We ran DD-PBE0 on HSE06 geometries on a rhodium atom occupying a gallium lattice site in InGaZnO4 (P2/m) (Ga and Zn ordered in rows, charge 0, spin 1, about Cs symmetry, nucleus: Zn with 4 O at 1.97 to 1.99 Å, 3.36 Å from the atom with the most spin, mean of 2 alike) and found that its ⁶⁷Zn quadrupolar coupling constant C_Q is 5.31 MHz and its local spin population from Voronoi analysis is 0.008 electrons.
When a manganese atom occupying a zinc lattice site in wurtzite ZnO (P63mc) (charge 0, spin 5/2, about C3v symmetry, nucleus: Zn with 4 O at 1.97 to 1.98 Å, 3.22 Å from the atom with the most spin, mean of 3 alike) is calculated with DD-PBE0 on HSE06 geometries, the ⁶⁷Zn quadrupolar coupling constant C_Q is 2.11 MHz and the local spin population from Voronoi analysis is 0.003 electrons.
We ran HSE06 on a selenium substitutional paired with a zinc substitutional in diamond cubic Si (Fd-3m) (charge +1, spin 1/2, about Cs symmetry, nucleus: Zn with 3 Si at 2.33 to 2.40 Å and 1 Se at 2.62 Å, part of the defect, 2.4 Å from the atom with the most spin) (remark: probably depends on the cell's size; the sign means little, as η is near 1) and found that its ⁶⁷Zn quadrupolar coupling constant C_Q is -38.7 MHz and its EFG asymmetry (V_xx − V_yy)/V_zz is 0.92.